{"formula": "PdAg₂Se", "sg": "Cmcm", "xc": "DFT (LDA)", "average DOS within approximately ±0.4 eV of the Fermi level [states/eV per atom]": 0.200}
{"formula": "HfZrZnN", "sg": "Amm2", "case": "1/1 superlattice", "xc": "DFT (r2SCAN)", "average DOS within approximately ±0.4 eV of the Fermi level [states/eV per atom]": 0.392}
{"formula": "LaCuAuGe₂", "sg": "I4̄m2", "xc": "MS2", "average DOS within approximately ±0.4 eV of the Fermi level [states/eV per atom]": 0.263}
{"formula": "ordered GdNiSn₀.₅Ge₀.₅", "sg": "P6̄m2", "case": "1/1 superlattice", "xc": "DFT-PBEsol", "average DOS within approximately ±0.4 eV of the Fermi level [states/eV per atom]": 0.719, "spin polarisation of the electronic states near the Fermi level [%]": -4.12, "maximum spin magnetic moment on a single atom [μB]": 6.788}
{"formula": "SrNi₂GaSi", "sg": "P4/nmm", "xc": "DFT (r2SCAN)", "average DOS within approximately ±0.4 eV of the Fermi level [states/eV per atom]": 0.653}
{"formula": "CrB-type VB", "sg": "Cmcm", "xc": "r2SCAN-L", "average DOS within approximately ±0.4 eV of the Fermi level [states/eV per atom]": 0.327}
{"formula": "Cr8InGa", "sg": "P4/m", "case": "1 + 1 superlattice", "xc": "DFT (r2SCAN)", "remark": "not the ground state; doubtful", "average DOS within approximately ±0.4 eV of the Fermi level [states/eV per atom]": 0.684}
{"formula": "U2BiSbTe2", "sg": "P21/m", "case": "2 + 2 superlattice", "xc": "PBEsol+SOC", "average DOS within approximately ±0.4 eV of the Fermi level [states/eV per atom]": 1.917, "maximum spin magnetic moment on a single atom [μB]": 2.010, "maximum absolute site-resolved orbital moment m_orb [μB]": 2.806}
{"formula": "BaSrMgZnN", "sg": "Pmmm", "case": "1/1 superlattice", "xc": "EV93", "average DOS within approximately ±0.4 eV of the Fermi level [states/eV per atom]": 0.665}
{"formula": "NiAs-type IrSn", "xc": "revTPSS", "average DOS within approximately ±0.4 eV of the Fermi level [states/eV per atom]": 0.418}
{"formula": "Ta₂Nb₂FePt", "sg": "Cmme", "case": "1/1 superlattice", "xc": "DFT-PBEsol", "average DOS within approximately ±0.4 eV of the Fermi level [states/eV per atom]": 0.971, "Hill shear modulus [GPa]": 68.14, "E_VRH [GPa]": 186.1, "Poisson's ratio (Voigt–Reuss–Hill average)": 0.365, "polycrystalline longitudinal sound velocity [km/s]": 4.864, "polycrystalline transverse sound velocity [km/s]": 2.239}
{"formula": "orthorhombic TaNi₃", "xc": "DFT-PBEsol", "average DOS within approximately ±0.4 eV of the Fermi level [states/eV per atom]": 0.608}
{"formula": "Ti₂CdAu", "sg": "P4mm", "case": "1/1 superlattice", "xc": "DFT (LDA)", "remark": "doubtful: the average over energy may be far from the value at the Fermi level itself, and can even change the other way", "average DOS within approximately ±0.4 eV of the Fermi level [states/eV per atom]": 0.837}
{"formula": "tetragonal molybdenum digermanide", "xc": "DFT (LDA)", "average DOS within approximately ±0.4 eV of the Fermi level [states/eV per atom]": 0.256}
{"formula": "1T-NbTe2", "sg": "P-3m1", "xc": "HSE06+D3(BJ)", "average DOS within approximately ±0.4 eV of the Fermi level [states/eV per atom]": 0.480}
{"formula": "GdZn₂Ge₂", "sg": "I4/mmm", "xc": "DFT-PBEsol", "average DOS within approximately ±0.4 eV of the Fermi level [states/eV per atom]": 0.600, "spin polarisation of the electronic states near the Fermi level [%]": -48.09, "maximum spin magnetic moment on a single atom [μB]": 6.742}
{"formula": "MoNi₃", "sg": "P6₃/mmc", "xc": "DFT (r2SCAN)", "average DOS within approximately ±0.4 eV of the Fermi level [states/eV per atom]": 1.020}
{"formula": "PtGe2", "sg": "Pnnm", "xc": "r2SCAN+rVV10", "average DOS within approximately ±0.4 eV of the Fermi level [states/eV per atom]": 0.352}
{"formula": "Sc₄Au₂TlCd", "sg": "P4/mmm", "case": "1/1 superlattice", "xc": "hybrid DFT (HSE06)", "average DOS within approximately ±0.4 eV of the Fermi level [states/eV per atom]": 0.522}
{"formula": "Zr₄Co₃Ga", "sg": "P4/mmm", "xc": "DFT (r2SCAN)", "average DOS within approximately ±0.4 eV of the Fermi level [states/eV per atom]": 0.551, "spin polarisation of the electronic states near the Fermi level [%]": 32.28, "maximum spin magnetic moment on a single atom [μB]": 1.424}
{"formula": "TaMoRu₂Si₂", "sg": "Pmm2", "case": "1/1 superlattice", "xc": "DFT (LDA)", "average DOS within approximately ±0.4 eV of the Fermi level [states/eV per atom]": 0.513}
{"formula": "NbCd3", "sg": "Pm-3m", "xc": "DFT (LDA)", "average DOS within approximately ±0.4 eV of the Fermi level [states/eV per atom]": 0.457}
{"formula": "MoCo₃Ni₄", "sg": "I4/mmm", "xc": "TASK", "average DOS within approximately ±0.4 eV of the Fermi level [states/eV per atom]": 0.923, "spin polarisation of the electronic states near the Fermi level [%]": -49.06, "maximum spin magnetic moment on a single atom [μB]": 2.094}
{"formula": "Ta₃W₃Au₂", "sg": "R3̄", "case": "2/2 superlattice", "xc": "hybrid DFT (HSE06)", "average DOS within approximately ±0.4 eV of the Fermi level [states/eV per atom]": 0.647}